crystal	space group	system	method	remark	result
PdIrGeSi	Pm	-	SevenNet-0 (machine-learned potential)	-	isotropic shear modulus μ (Hill approximation) 30.01 GPa; polycrystalline Young's modulus (Hill) 84.01 GPa
Fe₇Ru	P6̄m2	at 8 GPa	rev-vdW-DF2	doubtful	DOS near EF (about ±0.2 eV) 1.138 states/eV per atom
Sm₃NiGaS₇	P6₃	-	PBE	-	ΔEf -1.77 eV atom⁻¹
indium monoantimonide	Cmcm	-	optB88-vdW	-	DOS near EF (about ±0.4 eV) 0.437 states/eV per atom; relative total energy (P4/mmm phase taken as zero) -105.8 meV/atom
AgTiS₂	R3m	on the lattice of AgZrS2	PBE	-	calculated band-gap energy 0.00 eV
TlAlPAs	R3m	-	LDA	-	mean atomic volume 24.4 Å^3/atom
ZrSnSe2Te2	-	sheet	PBE	doubtful	workfunction 5.31 eV
V2STe2	P3m1	-3.6% biaxial strain in the (0001) plane	PBE	-	out-of-plane strain ε⊥ for the (0001) orientation 0.949 %
Hg₂BiBr	P3m1	-	TPSS	-	DOS near EF (about ±0.2 eV) 0.395 states/eV per atom; mean magnitude of the group velocity on the Fermi surface 6.283 10⁵ m/s
cubic Sr₂ZnMoO₆	-	at 5 GPa	HSE06@PBE	-	calculated minimum direct energy gap 4.154 eV
KTi₂TaO₆	P4mm	at 15 GPa	PBE	not the ground state	DOS near EF (about ±0.2 eV) 0.206 states/eV per atom; spin polarization near EF 68.83 %; maximum atom-resolved spin moment 1.023 Bohr magnetons
PbSi₅C₂Ge₄	Pm	-	PET-MAD-S 1.6 (machine-learned potential)	-	mean atomic volume 18.5 Å^3/atom